{"formula": "Mn4ScSi2", "sg": "Cmmm, No. 65", "xc": "r²SCAN", "ΔE_f [eV per atom]": -0.37}
{"formula": "RbCaZnCl5", "sg": "C2/c", "xc": "r2SCAN+rVV10 shifted to the HSE06 gap", "refractive index for 589 nm light polarised at an angle of 13° to the a-axis": 1.65, "RI at 589 nm (along b)": 1.66, "principal index of refraction at λ = 589 nm with vibration direction 10° from c": 1.66}
{"formula": "Na3BrCl2", "sg": "P-3m1", "xc": "r²SCAN", "hole effective mass m_h* in the (001) plane [m_e]": 1.7}
{"formula": "Ac2I7K", "sg": "Cmmm, No. 65", "xc": "r2SCAN+rVV10", "Ac–I nearest-neighbor distance [Å]": 3.23, "K–I nearest-neighbor distance [Å]": 4.32}
{"formula": "Cu6TiMoSe8", "sg": "P-42m", "xc": "r²SCAN", "ΔE_f [eV per atom]": -0.54}
{"formula": "C7H6O2S5", "sg": "P21", "xc": "r2SCAN+rVV10", "ΔE_f [eV per atom]": -0.07}
{"formula": "InSc6Zn", "sg": "P4/mmm, No. 123", "xc": "r²SCAN", "CIE 1976 lightness": 77, "CIE 1976 a* coordinate": 2, "b* (CIELAB color)": 15, "chroma in the CIE L*a*b* colour space": 15}
{"formula": "Cl6GeU", "sg": "R-3, No. 148", "xc": "r2SCAN+U", "convex hull distance ΔE_hull [meV atom⁻¹]": 66, "mass per unit volume [g/cm3]": 3.82}
{"formula": "CuS3ScSr", "sg": "P21/m, No. 11", "xc": "r²SCAN", "volume per atom [A^3/atom]": 20.8}
{"formula": "AuCu2La8", "sg": "C2/m, No. 12", "xc": "r²SCAN", "Drude plasma frequency [eV]": 2.47, "root-mean-square Fermi velocity [×10⁵ m/s]": 3.08, "interconnect figure of merit ρλ [×10⁻¹⁶ Ω m²]": 26.3, "minimum plasma frequency [eV]": 1.94, "ħω_p (max) [eV]": 2.71, "ρ_0λ along the best axis [×10⁻¹⁶ Ω m²]": 21.6}
{"formula": "AlIn8Mg2", "sg": "P4/mmm, No. 123", "xc": "r²SCAN", "Drude plasma frequency [eV]": 7.45, "root-mean-square Fermi velocity [×10⁵ m/s]": 11.5, "interconnect figure of merit ρλ [×10⁻¹⁶ Ω m²]": 10.6, "minimum plasma frequency [eV]": 6.95, "ħω_p (max) [eV]": 7.69, "ρ_0λ along the best axis [×10⁻¹⁶ Ω m²]": 10.1}
{"formula": "F8Pb3Ra", "sg": "I4/mmm, No. 139", "xc": "r2SCAN shifted to the HSE06 gap + SOC", "optical absorption edge at 1 μm⁻¹ (direct transitions only) [eV]": 5.56, "theoretical blueshift of the absorption onset from the bandgap [eV]": 0.22, "optical absorption edge at 10 μm⁻¹ (direct transitions only) [eV]": 5.75, "direct-transition absorption coefficient α(589 nm) [per μm]": 0.00, "ideal solar cell efficiency for a 0.5 μm thick absorber with direct absorption only [%]": 0.0}